Calculated properties

## isolated neutral P–Zr atom pair, lowest state found, referenced to the free atoms
scalar-relativistic PBE0 results
remark: not checked against measurements
interatomic potential at 1.1 Å: 72.04 eV
interatomic potential at 1.2 Å: 45.80 eV
interatomic potential at 1.3 Å: 29.22 eV
interatomic potential at 1.4 Å: 18.14 eV
interatomic potential at 1.5 Å: 10.48 eV
interatomic potential at 1.6 Å: 5.126 eV

## polar orthorhombic (Pca21) HfO2 with In on 3.12% of the cation sites and Ta on 3.12% of the cation sites, stress-free, one quasi-random Hf30InTaO64 cell, lowest unconstrained path found for polarization reversal in 32 formula units
HSE06 on r²SCAN+rVV10 geometries results
remark: not checked against measurements
ferroelectric switching barrier: 69.1 meV per formula unit

## isolated neutral Mn–Co atom pair, lowest state identified, atoms colliding head-on, vs. initial relative kinetic energy
scalar-relativistic CCSD(T) results
remark: not checked against measurements
minimum approach distance at an energy of 30 eV: 1.128 angstrom
minimum approach distance at an energy of 100 eV: 0.906 angstrom
minimum approach distance at an energy of 300 eV: 0.704 angstrom
minimum approach distance at an energy of 1000 eV: 0.515 angstrom
minimum approach distance at an energy of 3000 eV: 0.3599 angstrom

## InGaZnO4 (space group P2/m), Si on Ga's site next to interstitial O, Ga and Zn ordered in rows, charge -1, C1 symmetry
PBEsol at r²SCAN's lattice results
average distance between the defect Si atom and 4 neighboring O atoms: 1.703 angstrom
defect bond length d_O-Si (2nd shortest): 1.704 angstrom

## BH2OC(CH3)(CHC(CH3)(O))* → BH2* + acac* on Rh(111), acac: acetylacetonate
RPBE//rev-vdW-DF2 results
transition-state energy relative to the gas-phase reactant: 0.87 eV

## reaction SiCl* + H* → HCl* + Si* on Si-terminated tetragonal MoSi2(112) precovered with 7.3 Si per nm², A = 1.24 nm²
RPBE//rev-vdW-DF2 results
remark: the surface itself rearranges; the layer rearranges into a lower form than its reference; the barrier may be too high, as the path starts above the reactants' lowest state; the search may have missed a lower arrangement of the layer
transition-state energy relative to the separately adsorbed reactants: 1.93 eV
reverse barrier referenced to the products adsorbed separately: 0.37 eV

## gas-phase conversion of CuCl to Cu(SiCl3) via silylation by SiHCl3 with release of HCl
CCSD(T)//ωB97X-D3(BJ) results
remark: not checked against measurements; its basis overbinds saddles with such heavy atoms, so the barrier is probably too low
singlet TS enthalpy relative to isolated reactants (T = 298 K): 82.8 kJ/mol

## gas-phase dissociation RuCpMe(CO) → RuCp(CO) + CH3
r²SCAN-D4//ωB97X-D3(BJ) results
remark: not checked against measurements
bond dissociation energy D_0: 2.39 eV